Computed values

HSE06 predicts that the Ge_La–F_O center in A-type lanthanum oxide (charge +1, spin 1/2, on the O site with 6 La at a mean 2.73 Å, about Cs symmetry, nucleus: La with 6 O at 2.33 to 2.69 Å and 1 F at 2.69 Å, 3.97 Å from the atom with the most spin, mean of 2 alike) (remark: this charge is never the stable one; the isotropic part lacks core polarization) has a smallest-magnitude principal value of the HFC tensor A(¹³⁹La) of 13.3 MHz, a ¹³⁹La A-tensor principal component (intermediate in magnitude) of 13.6 MHz and a largest-magnitude principal value of the ¹³⁹La hyperfine tensor of 18.5 MHz.